Calculated properties

DFT-r2SCAN gives YTa$_{3}$O$_{9}$ in No. 26 a formation energy of -3.3 eV per atom.
DFT-r2SCAN predicts that BiZn$_{16}$S$_{15}$ in No. 217 (NM calculation) has a formation energy of -0.8 eV per atom.
r2SCAN+rVV10 gives AlB2-type NbB2 in P6/mmm a formation energy of -0.8 eV per atom. As measured, it has a formation enthalpy of -246.9 kJ/mol (hexagonal).
DFT-r2SCAN gives RhCu$_{26}$ in No. 225 a formation energy of 0.0 eV per atom.
DFT-r2SCAN predicts that LiSc$_{2}$Tc in No. 225 has a formation energy of -0.1 eV per atom.
r2SCAN+rVV10 gives AlB2-type zirconium boride a formation energy of -1.1 eV per atom. In the lab, ZrB2 (P6/mmm) shows a formation enthalpy of -76.7 kcal/mol, or -1.11 eV/atom (298 K).
r2SCANh gives Ga$_{15}$SbN$_{16}$ in No. 156 a formation energy of -0.5 eV per atom.
DFT-r2SCAN gives BaTa2O6 in P-31m a formation energy of -3.3 eV per atom.